DFT results

Q: What does r2SCAN+D3(BJ) give for a sheet of monoclinic ScTeSe4 [C2/m] (layer number N = 1)?
A: The cleavage energy Ecl is 0.4 J/m2.

Task: estimate the PET-OMat-S+D3(BJ) (machine-learned potential) result for a sheet of rhombohedral ScAlCl6 [R3] (layer number N = 1).
Answer: cleavage energy Ecl 0.2 J/m2

Task: estimate the rVV10 result for a sheet of monoclinic ordered MoSe1.5Te0.5 [Pm] (layer number N = 1).
Answer: cleavage energy Ecl 0.4 J/m2

Task: estimate the PET-MAD-S 1.6+D3(BJ) (machine-learned potential) result for a sheet of monoclinic Sb6S4Te5 [C2/m] (layer number N = 1).
Answer: cleavage energy Ecl 0.3 J/m2

Task: estimate the r2SCAN+D3(BJ) result for a sheet of monoclinic TiAsS4 [P2/m] (layer number N = 1).
Answer: cleavage energy Ecl 0.4 J/m2

Task: estimate the rVV10 result for a sheet of monoclinic ordered MoS0.6Se1.4 [Cm] (layer number N = 1).
Answer: cleavage energy Ecl 0.5 J/m2

Q: What does PET-MAD-S 1.6+D3(BJ) (machine-learned potential) give for a sheet of orthorhombic BiSbTe3 [Pmn21] (2 layers thick)?
A: The cleavage energy Ecl is 0.4 J/m2.

Q: What does vdW-DF-C09 give for a sheet of rhombohedral CrSb3S8 [R-3m] (2 layers thick)?
A: The cleavage energy Ecl is 0.4 J/m2.

Task: estimate the r2SCAN+D3(BJ) result for a sheet of monoclinic HfTiSnS6 [Cm] (3 layers thick).
Answer: cleavage energy Ecl 0.4 J/m2

Task: estimate the r2SCAN+D3(BJ) result for a sheet of monoclinic W2Mo3S2Se8 [Cm] (layer number N = 1).
Answer: cleavage energy Ecl 0.4 J/m2

Q: What does r2SCAN+rVV10 give for a sheet of orthorhombic WMoS2Se2 [Pmc21] (layer number N = 1)?
A: The cleavage energy Ecl is 0.3 J/m2.

Task: estimate the HSE06+D3 result for a sheet of monoclinic arsenic(III) oxide [P21] (layer number N = 1).
Answer: cleavage energy Ecl 0.2 J/m2

Task: estimate the rVV10 result for a sheet of monoclinic TaGaOCl4 [C2] (2 layers thick).
Answer: cleavage energy Ecl 0.3 J/m2

Task: estimate the rev-vdW-DF2 result for a sheet of orthorhombic PdGeS3 [Cmc21] (layer number N = 1).
Answer: cleavage energy Ecl 0.3 J/m2

Q: What does rVV10 give for a sheet of triclinic NbSeSI2 [P-1] (2 layers thick)?
A: The cleavage energy Ecl is 0.3 J/m2.

Task: estimate the MACE-MPA-0+D3(BJ) (machine-learned potential) result for a sheet of WMo2Se6 [Cm] (1 layer).
Answer: cleavage energy Ecl 0.5 J/m2